{"compound": "hexagonal close-packed silver", "system": "(0001) plane strained biaxially by +3%", "method": "PET-OMat-S (machine-learned potential)", "lowest optical phonon at the zone centre (negative if imaginary) [cm⁻¹]": 67.95}
{"compound": "Ag1 Na1 O1", "space_group": "No. 123", "method": "SevenNet-0 (machine-learned potential)", "lowest optical phonon at the zone centre (negative if imaginary) [cm⁻¹]": 134.9}
{"compound": "cobalt diantimonide (CoSb2)", "space_group": "No. 205", "method": "DFT-PBE", "lowest optical phonon at the zone centre (negative if imaginary) [cm⁻¹]": 44.31}
{"compound": "ordered In0.25Ga0.75As", "space_group": "No. 38", "system": "(001) plane strained biaxially by +1.5%", "method": "GFN1-xTB (tight binding)", "lowest optical phonon at the zone centre (negative if imaginary) [cm⁻¹]": 24.27}
{"compound": "Ag1 Cu2 Ni1", "space_group": "No. 216", "method": "PET-OMat-S (machine-learned potential)", "lowest optical phonon at the zone centre (negative if imaginary) [cm⁻¹]": 152.9}
{"compound": "Au3 Cs1 O2", "space_group": "No. 164", "system": "(10-10) plane strained biaxially by -1.5%", "method": "DFT-PBE", "lowest optical phonon at the zone centre (negative if imaginary) [cm⁻¹]": 21.85, "mean electronic relative permittivity": 4.254, "long-wavelength refractive index (mean over directions)": 2.063}
{"compound": "As2 Ga1 In4 N3", "space_group": "No. 160", "method": "PET-MAD-S 1.6 (machine-learned potential)", "lowest optical phonon at the zone centre (negative if imaginary) [cm⁻¹]": 26.71}
{"compound": "Fe2 Mn1", "space_group": "No. 164", "method": "PET-OMat-S (machine-learned potential)", "remark": "not the ground state", "lowest optical phonon at the zone centre (negative if imaginary) [cm⁻¹]": 104.9}